First-principles data

Compound & System & Method & Remark & Zn 1s BE shift (initial state only) vs. mean Zn BE of the defect-free film [eV] & Initial-state contribution to the Zn 1s binding energy shift, referenced to the same atom with no defect present [eV] \\
\hline
a-In–Ga–Zn–O with cation ratio In:Ga:Zn = 1:3:6 & Zn atom (bonded to 3 O and 1 H; to 5 O without the defect; 1.73 Å from the defect) at an O vacancy holding one H (charge -1; as H on metal; the missing O was bonded to 1 Ga and 3 Zn; nearest metals Zn at 1.9 Å, Zn at 2.0 Å, Ga at 2.1 Å, Zn at 2.7 Å and Ga at 2.8 Å) & DFT (r2SCAN) & not checked against measurements; a learned potential made the glass; metals trap two of the electrons, and in HSE06 such forms are almost never as stable as charge +1; without the cell's charged background, about 0.2 eV higher per unit of positive charge; with the core hole its sign may differ & 0.07 & 0.46 \\
amorphous Ga-Zn oxide (Ga:Zn = 5:1) & Zn atom (neighbours O at 1.91, 1.93, 2.00 and 2.03 Å; nearest metal Ga at 2.84 Å; 2.54 Å from the defect) at an O vacancy (charge +2; the missing O was bonded to 3 Ga and 1 Zn; nearest metals Ga at 1.9 Å, Ga at 2.3 Å, Zn at 2.5 Å, Ga at 2.8 Å and Ga at 3.0 Å) & DFT (r2SCAN) & not checked against measurements; a learned potential made the glass; includes a lasting rearrangement of the glass; without the cell's charged background, about 0.2 eV higher per unit of positive charge; with the core hole its sign may differ & -0.14 & -0.32 \\
indium zinc oxide (amorphous, 1 In per 5 Zn) & Zn atom (bonded to 4 O; 2.42 Å from the defect) at interstitial H (charge +1; as a hydroxyl; nearest metals Zn at 2.4 Å, Zn at 2.4 Å, Zn at 2.6 Å, Zn at 2.6 Å and In at 2.7 Å) & DFT (r2SCAN) & not checked against measurements; a learned potential made the glass; without the cell's charged background, about 0.2 eV higher per unit of positive charge; with the core hole its sign may differ & 0.30 & 0.18 \\
amorphous Ga-Zn oxide (Ga:Zn = 1:2) & Zn atom (bonded to 4 O; 3.38 Å from the defect) at an O vacancy holding two H (charge +2; as one H on metal and a hydroxyl; the missing O was bonded to 1 Ga and 3 Zn; nearest metals Ga at 1.7 Å, Zn at 2.1 Å, Zn at 2.3 Å, Zn at 2.9 Å and Ga at 3.4 Å) & DFT (r2SCAN) & not checked against measurements; a learned potential made the glass; without the cell's charged background, about 0.2 eV higher per unit of positive charge; with the core hole its sign may differ & 0.19 & 0.10 \\
amorphous In-Zn oxide (In:Zn = 1:3) & Zn atom (bonded to 4 O; 3.97 Å from the defect) at interstitial H (charge -1; as a hydroxyl; nearest metals Zn at 2.4 Å, Zn at 2.4 Å, Zn at 2.7 Å, Zn at 2.8 Å and Zn at 2.9 Å) & DFT (r2SCAN) & not checked against measurements; a learned potential made the glass; it may ionize in a larger cell; metals trap two of the electrons, and in HSE06 such forms are almost never as stable as charge +1; includes a lasting rearrangement of the glass; without the cell's charged background, about 0.2 eV higher per unit of positive charge; with the core hole its sign may differ & 0.16 & 0.06 \\
a-In–Ga–Zn–O with cation ratio In:Ga:Zn = 1:1:2 & Zn atom (bonded to 4 O; 2.92 Å from the defect) at interstitial H (charge -1; as a hydroxyl; nearest metals Zn at 2.4 Å, Zn at 2.5 Å, Zn at 2.5 Å, Ga at 2.5 Å and Zn at 2.9 Å) & DFT (r2SCAN) & not checked against measurements; a learned potential made the glass; it may ionize in a larger cell; metals trap two of the electrons, and in HSE06 such forms are almost never as stable as charge +1; without the cell's charged background, about 0.2 eV higher per unit of positive charge; with the core hole its sign may differ & 0.26 & 0.22 \\
amorphous Ga-Zn oxide (Ga:Zn = 2:1) & Zn atom (bonded to 4 O; 3.13 Å from the defect) at interstitial H (charge -1; as H on metal; nearest metals Ga at 1.6 Å, Ga at 2.7 Å, Zn at 3.0 Å, Zn at 3.0 Å and Ga at 3.1 Å) & DFT (r2SCAN) & not checked against measurements; a learned potential made the glass; usually not the lowest form at this charge; without the cell's charged background, about 0.2 eV higher per unit of positive charge; with the core hole its sign may differ & -0.02 & -0.06 \\
a-In–Ga–Zn–O with cation ratio In:Ga:Zn = 5:1:6 & Zn atom (with a share of the trapped electrons; neighbours O at 1.93, 2.01 and 2.09 Å; nearest metal In at 2.62 Å; 4.12 Å from the defect) at interstitial H (charge -1; as a hydroxyl; nearest metals Ga at 2.4 Å, In at 2.5 Å, Ga at 2.5 Å, Zn at 2.6 Å and Zn at 2.6 Å) & DFT (r2SCAN) & not checked against measurements; a learned potential made the glass; it may ionize in a larger cell; metals trap two of the electrons, and in HSE06 such forms are almost never as stable as charge +1; includes a lasting rearrangement of the glass; without the cell's charged background, about 0.2 eV higher per unit of positive charge; with the core hole its sign may differ & 0.75 & 0.53 \\
gallium zinc oxide (amorphous, 1 Ga per 5 Zn) & Zn atom (bonded to 4 O; to 5 O without the defect; 2.77 Å from the defect) at interstitial H (charge -1; as H on metal; nearest metals Zn at 1.6 Å, Zn at 1.6 Å, Zn at 2.8 Å, Zn at 2.9 Å and Zn at 3.2 Å) & DFT (r2SCAN) & not checked against measurements; a learned potential made the glass; usually not the lowest form at this charge; includes a lasting rearrangement of the glass; without the cell's charged background, about 0.2 eV higher per unit of positive charge; with the core hole its sign may differ & 0.31 & 0.12 \\
amorphous In-Ga-Zn oxide (In:Ga:Zn = 2:1:3) & Zn atom (bonded to 4 O; 3.82 Å from the defect) at an O vacancy (charge 0; the missing O was bonded to 2 In, 1 Ga and 1 Zn; nearest metals In at 1.7 Å, Zn at 1.9 Å, Ga at 2.1 Å, In at 2.7 Å and Zn at 3.7 Å) & DFT (r2SCAN) & not checked against measurements; a learned potential made the glass; with the core hole its sign may differ & -0.05 & -0.05 \\
a-In–Ga–Zn–O with cation ratio In:Ga:Zn = 3:1:1 & Zn atom (bonded to 4 O; 2.15 Å from the defect) at an O vacancy (charge +2; the missing O was bonded to 2 In and 2 Zn; nearest metals Zn at 2.1 Å, In at 2.2 Å, In at 2.4 Å, Zn at 3.1 Å and In at 3.8 Å) & DFT (r2SCAN) & not checked against measurements; a learned potential made the glass; without the cell's charged background, about 0.2 eV higher per unit of positive charge; with the core hole its sign may differ & 0.26 & -0.07 \\
amorphous In-Ga-Zn oxide (In:Ga:Zn = 3:2:1) & Zn atom (bonded to 4 O; 2.50 Å from the defect) at interstitial H (charge +1; as a hydroxyl; nearest metals Zn at 2.4 Å, In at 2.5 Å, Zn at 2.5 Å, Ga at 2.6 Å and Zn at 2.7 Å) & DFT (r2SCAN) & not checked against measurements; a learned potential made the glass; without the cell's charged background, about 0.2 eV higher per unit of positive charge; with the core hole its sign may differ & 0.57 & 0.32 \\
a-In–Ga–Zn–O with cation ratio In:Ga:Zn = 1:4:1 & Zn atom (bonded to 4 O; 2.54 Å from the defect) at interstitial H (charge +1; as a hydroxyl; nearest metals Ga at 2.4 Å, Zn at 2.5 Å, In at 2.6 Å, In at 2.8 Å and Zn at 3.4 Å) & DFT (r2SCAN) & not checked against measurements; a learned potential made the glass; without the cell's charged background, about 0.2 eV higher per unit of positive charge; with the core hole its sign may differ & 0.05 & 0.20 \\
a-In–Ga–Zn–O with cation ratio In:Ga:Zn = 1:2:1 & Zn atom (bonded to 4 O and 1 H; to 6 O without the defect; 2.05 Å from the defect) at an O vacancy holding two H (charge 0; as two H on metals; the missing O was bonded to 2 Ga and 1 Zn; nearest metals Ga at 1.7 Å, Zn at 2.6 Å, Ga at 2.6 Å, Ga at 3.1 Å and Ga at 3.1 Å) & DFT (r2SCAN) & not checked against measurements; a learned potential made the glass; includes a lasting rearrangement of the glass; with the core hole its sign may differ & 0.15 & 0.14 \\
gallium zinc oxide (amorphous, 1 Ga per 1 Zn) & Zn atom (bonded to 4 O; 3.78 Å from the defect) at an O vacancy (charge +2; the missing O was bonded to 3 Ga; nearest metals Ga at 1.8 Å, Ga at 2.2 Å, Ga at 2.5 Å, Zn at 2.9 Å and Zn at 3.8 Å) & DFT (r2SCAN) & not checked against measurements; a learned potential made the glass; includes a lasting rearrangement of the glass; without the cell's charged background, about 0.2 eV higher per unit of positive charge; with the core hole its sign may differ & 0.02 & -0.13 \\
amorphous InGaZnO4 (cooled at 270 K/ps) & Zn atom (bonded to 4 O; 2.65 Å from the defect) at interstitial H (charge -1; as a hydroxyl; nearest metals In at 2.4 Å, In at 2.6 Å, Zn at 2.6 Å, Zn at 2.8 Å and Ga at 2.9 Å) & DFT (r2SCAN) & not checked against measurements; a learned potential made the glass; it may ionize in a larger cell; metals trap two of the electrons, and in HSE06 such forms are almost never as stable as charge +1; includes a lasting rearrangement of the glass; without the cell's charged background, about 0.2 eV higher per unit of positive charge; with the core hole its sign may differ & -0.48 & 0.14 \\
a-In–Ga–Zn–O with cation ratio In:Ga:Zn = 2:3:1 & Zn atom (bonded to 4 O; to 5 O without the defect; 3.56 Å from the defect) at interstitial H (charge -1; as H on metal; nearest metals Zn at 1.6 Å, Ga at 1.7 Å, Ga at 3.2 Å, Ga at 3.5 Å and Zn at 3.6 Å) & DFT (r2SCAN) & not checked against measurements; a learned potential made the glass; usually not the lowest form at this charge; without the cell's charged background, about 0.2 eV higher per unit of positive charge; with the core hole its sign may differ & 0.30 & 0.09 \\
amorphous In-Zn oxide (In:Zn = 1:2) & Zn atom (bonded to 4 O; 3.06 Å from the defect) at an O vacancy (charge +2; the missing O was bonded to 2 In and 2 Zn; nearest metals In at 2.4 Å, Zn at 2.5 Å, Zn at 2.7 Å, In at 2.8 Å and Zn at 2.9 Å) & DFT (r2SCAN) & not checked against measurements; a learned potential made the glass; includes a lasting rearrangement of the glass; without the cell's charged background, about 0.2 eV higher per unit of positive charge; with the core hole its sign may differ & 0.00 & -0.01 \\
a-In–Ga–Zn–O with cation ratio In:Ga:Zn = 4:1:1 & Zn atom (bonded to 5 O; 3.63 Å from the defect) at an O vacancy with one H 2.6 Å away (charge -1; as H on metal; the missing O was bonded to 3 In and 1 Zn; the metals nearest to the vacant site are Ga at 1.7 Å, In at 1.7 Å, In at 2.5 Å, In at 2.9 Å and Zn at 3.2 Å) & DFT (r2SCAN) & not checked against measurements; a learned potential made the glass; metals trap two of the electrons, and in HSE06 such forms are almost never as stable as charge +1; without the cell's charged background, about 0.2 eV higher per unit of positive charge; with the core hole its sign may differ & -0.08 & 0.01 \\
indium zinc oxide (amorphous, 1 In per 1 Zn) & Zn atom (bonded to 5 O and 1 H; to 4 O without the defect; 1.99 Å from the defect) at interstitial H (charge -1; as H on metal; nearest metals In at 1.9 Å, Zn at 2.0 Å, In at 2.2 Å, In at 3.0 Å and In at 3.4 Å) & DFT (r2SCAN) & not checked against measurements; a learned potential made the glass; usually not the lowest form at this charge; includes a lasting rearrangement of the glass; without the cell's charged background, about 0.2 eV higher per unit of positive charge; with the core hole its sign may differ & -0.20 & -0.03 \\